First-principles data

- Fe7Ge in I4/mmm, (112) surface: r2SCAN meta-GGA WF 4.1 eV
- cubic InPtGe in #216, (110) surface plane: r2SCAN+rVV10 WF 4.6 eV
- SiBrCl2 in C2/m: r2SCAN's bands fitted to HSE06's (with spin-orbit coupling) band gap used in the calculation (HSE06 with spin-orbit coupling) 5.89 eV
- Ba2P6O17 in P21: HSE06 hybrid DFT theoretical lowest direct bandgap 7.51 eV, theoretical energy gap including spin-orbit interaction 7.51 eV
- ScNi3B2 in Imma: r2SCAN meta-GGA magnetic moment per atom 0.0 μB/atom
- hexagonal Ba3BO3As in #194: HSE06 hybrid DFT lattice thermal conductivity along the a axis at 300 K from the Boltzmann transport equation with HSE06 1.56 W/mK, lattice thermal conductivity along the b axis at 300 K from the Boltzmann transport equation with HSE06 1.56 W/mK, lattice thermal cond. κ_latt ∥ c (T = 300 K, HSE06, Boltzmann eq.) 1.18 W/mK, cutoff MFP giving half of the total lattice thermal conductivity at 300 K by the BTE with the HSE06 hybrid functional 21.9 nm, directionally averaged lattice thermal conductivity κ_L of the isotopically pure crystal at 300 K from the HSE06 phonon BTE 1.46 W/mK, relative weight of the four-phonon channel in the scattering of phonons that carry heat, from HSE06-based Boltzmann transport at 300 K 10.5 %
- rhombohedral magnesium hafnate in #148, temperature: 300: Boltzmann equation in the hybrid HSE06 HSE06-BTE ⟨κ_l⟩ at 300 K 8.78 W/mK, smallest eigenvalue of κ_lat (HSE06, phonon BTE, T = 300 K) 8.77 W/mK, lattice thermal conductivity anisotropy ratio κ_max/κ_min at 300 K (BTE, HSE06) 1.00, mean fractional phonon linewidth ⟨Γ/ω⟩ at T = 300 K from HSE06 1.9 %, ratio of coherences' conductivity κ_C to total lattice thermal conductivity at 300 K (Boltzmann equation, HSE06) 3.74 %
- rhombohedral Ti3ScN4 in #166: DFT (PBEsol) magnetic moment per atom 0.0 μB/atom
- rhombohedral Sc3YS6 in #148, temperature: 300, mass of: Y, mass: 45.0: Boltzmann equation in r2SCAN+rVV10, with Y's mass set to 45 coherence fraction κ_C/(κ_P + κ_C) at 300 K from r2SCAN BTE calculations with one element's mass modified 14.19 %, r2SCAN BTE 4ph share of heat-carrying phonon scattering at T = 300 K with mass substitution on one element 7.0 %, mean free path above which phonons carry half of the heat at 300 K (Boltzmann transport equation, r²SCAN, altered mass for one element) 59.8 nm, κ_L along a at 300 K (BTE, r2SCAN, one element's mass modified) 3.58 W/mK, b-direction κ_ph at 300 K from the Peierls–Boltzmann equation at the r²SCAN level, with one element assigned a different atomic mass 3.58 W/mK, lattice thermal conductivity along the c axis at 300 K (BTE, r2SCAN, one element's mass modified) 3.78 W/mK
- spinel cobalt manganite: Boltzmann equation in r2SCAN+U (remark: without scattering by spins) r2SCAN+U Boltzmann-transport phonon thermal conductivity anisotropy factor (highest/lowest direction) at T = 300 K 1.62, κ_lat along the lowest-conductivity axis (T = 300 K, BTE, r²SCAN+U) 13.91 W/mK, average lattice thermal conductivity at 300 K (r2SCAN+U) 19.65 W/mK
- orthorhombic barium bromate in #43: r2SCANh clamped-ion dielectric permittivity ε(∞) 2.70, lowest Γ-point optical vibrational wavenumber 7 cm^-1, max. Gamma-point phonon frequency (incl. LO/TO splitting) 897 cm^-1
- trigonal In2Mg2S5 in #164: MPB, on r2SCAN+rVV10 with the gap of HSE06 smallest centre-to-centre separation of a waveguide pair at λ = 1550 nm 1736 nm